First-principles data

| Formula | Case | Method | Remark | Bond dissociation energy at 0 K [eV] |
|---|---|---|---|---|
| gas-phase dissociation SiH3(OSiMe3) → SiH2(OSiMe3) + H | - | B2GP-PLYP-D3(BJ)//ωB97X-D3(BJ) | not checked against measurements | 3.85 |
| the gas-phase dissociation O2 → O + O | parent molecule: oxygen | ωB97M-V//ωB97X-D3(BJ) | not checked against measurements | 5.21 |